First-principles data

formula  symmetry  functional  result
LaMg5Ag2  No. 71  DFT (r2SCAN)  unscreened plasma frequency 5.1 eV; v_F,rms 0.64 ×10⁶ m/s; density of states at the Fermi level for both spins 0.57 per eV per atom; λ 0.38; transport EPC parameter 0.39; λ_tr-weighted median phonon energy 10 meV
CaZnSiO4·H2O  Cc  DFT (r2SCAN)  powder SHG coefficient 0.57 pm/V; maximum second-order NLO coefficient d for co-polarized fundamental and SH waves 0.84 pm/V; Miller's rule coefficient Δ 0.090 pm/V